rev-vdW-DF2 predicts that Cl diffusion along the coincidence interface of Cu(111) with two sheets of graphene (surface cell ratio 12:13, relative rotation 16.1°, residual graphene strain -1.5% / -1.5%) (remark: the same calculation in r2SCAN missed its lab check; an idealized interface) has a migration barrier of the pair of substitutional Cl and a vacancy on Cu sites (along [-101]) of 0.71 eV, a migration barrier of the pair of substitutional Cl and a vacancy on Cu sites (along [1-21]) of 0.71 eV, a migration barrier of the Cl interstitial or interstitialcy (along [-101]) of 0.23 eV and a migration barrier of the Cl interstitial or interstitialcy (along [1-21]) of 0.23 eV.